revPBE0 predicts that Ga₄BAs₅ [I4̄m2] (-1% uniaxial strain along [100]) has a computed smallest valence-to-conduction band gap at the same k-point of 1.831 eV, a strain energy of 0.918 meV atom⁻¹ and a longitudinal stress in uniaxial tension (+) or compression (−) of -1.410 GPa.
SCAN+rVV10 gives InAlGaP₃ [Cc] a hole conductivity effective mass (directional harmonic mean) of 0.266 m₀ and an energy relative to the composition-weighted average of InAl₂P₃ and InGa₂P₃ in their Cc forms of 1.951 meV atom⁻¹.
r2SCAN gives ScPtPdZn [I-4m2] a (ρλ)_ab of 30.30 10⁻¹⁶ Ω m² and a c-axis resistivity–mean free path product of 6.516 10⁻¹⁶ Ω m².
LDA gives AuPbBi [P3m1] (on the lattice of AuSnBi) a N(E) within ~0.2 eV of EF of 0.459 states/eV per atom and an average band velocity magnitude at EF of 11.22 10⁵ m/s.
AM05 gives MnCuP₄ [P2/m] a N(E) within ~0.2 eV of EF of 0.371 states/eV per atom.
N12 predicts that BaMnGa₂Ge [P4/mmm] (+2.4% biaxial strain in the (100) plane) has a N(E) within ~0.2 eV of EF of 0.455 states/eV per atom, a strain energy of 15.88 meV atom⁻¹ and a mean in-plane stress σ∥ (positive = tensile) of 5.034 GPa.
vdW-DF-cx gives SrZn₃Ag₂ [P6/mmm] (on the lattice of SrAu3Ag2) a N(E) within ~0.2 eV of EF of 0.477 states/eV per atom.
PET-OMat-S (machine-learned potential) gives Sn₂Pb₅Si [P3m1] a Hill-averaged shear modulus GH of 8.16 GPa, a Young's modulus E in the Hill approximation of 22.49 GPa, an elastic stiffness c11 of 38.86 GPa, an elastic stiffness c12 of 25.87 GPa, an elastic stiffness c13 of 25.01 GPa and an elastic stiffness c33 of 46.49 GPa.